Crystal & Symmetry & Theory & Remark & Result & expt. \\
\hline
AlRhZrO5 & P-1 & r2SCAN & - & crystal density 5.37 g cm⁻³; E_compound − E_competing phases 146 meV atom⁻¹; E_coh 6.20 eV per atom & - \\
Cu2BaO3 & P43212 & r²SCAN+U & - & crystal density 6.25 g cm⁻³; E_compound − E_competing phases 27 meV atom⁻¹ & - \\
TaNbO4 & I41md & HSE06 & - & computed minimum direct band gap 1.41 eV & - \\
Gd2S3-type Y2O3 & - & r2SCAN & - & ΔEf -3.77 eV per atom & Y2O3 (cubic, Ia-3): formation enthalpy = -1905 kJ/mol (298 K) \\
ZrMgSe3 & C2/m & r²SCAN+rVV10 & - & crystal density 4.83 g cm⁻³; E_compound − E_competing phases 42 meV atom⁻¹; E_coh 4.67 eV per atom & - \\
WCoB & Pnma & r2SCAN & - & G-modulus 214.5 GPa; Young modulus 536 GPa & - \\
Mn4ZnGa3 & C2 & r2SCAN & - & average volume per atom 14.5 Å³/atom & - \\
Sc2Mn3Ge & Ama2 & r2SCAN & - & maximum local magnetic moment 3.48 Bohr magnetons; saturation magnetic polarisation Js 0.00 T; spin polarization ratio at the Fermi energy (absolute value) 0.00 %; energy of the lowest non-ferromagnetic order relative to the ferromagnetic state -68 meV per magnetic atom & - \\
ScAl4Bi4 & P21/m & r²SCAN+rVV10 & - & average volume per atom 25.9 Å³/atom & - \\
WZr & P321 & r2SCAN & - & net spin moment 0.00 μB/atom & - \\
Mo2Se5 & C2/m & r²SCAN+rVV10 & the magnetic order is undecided & maximum local magnetic moment 0.28 Bohr magnetons; saturation magnetic polarisation Js 0.01 T; spin polarization ratio at the Fermi energy (absolute value) 15 % & - \\
NbO5P & P-4m2 & r2SCAN & - & ion-clamped dielectric constant (r²SCAN) 3.99 & - \\
MoZn4N4 & P21 & r2SCAN & - & crystal density 6.01 g cm⁻³ & - \\
AlNiMn & I4mm & r2SCAN & - & ΔEf -0.37 eV per atom & - \\
Nb3TiS6 & P6322 & r2SCAN & the magnetic order is undecided & maximum local magnetic moment 0.78 Bohr magnetons; saturation magnetic polarisation Js 0.06 T; spin polarization ratio at the Fermi energy (absolute value) 74 %; energy of the lowest non-ferromagnetic order relative to the ferromagnetic state 2 meV per magnetic atom & - \\
Ti7LaO12 & Pca21 & r²SCAN+U & - & net spin moment 0.35 μB/atom & - \\